Formula, Space group, Functional, Result
Ba7Bi3O2, I4/mmm, GGA-PBE, formation energy -1.47 eV per atom
O4 Po1 Th1, "P4/mmm, no. 123", r²SCAN, volume 14.1 Å³ per atom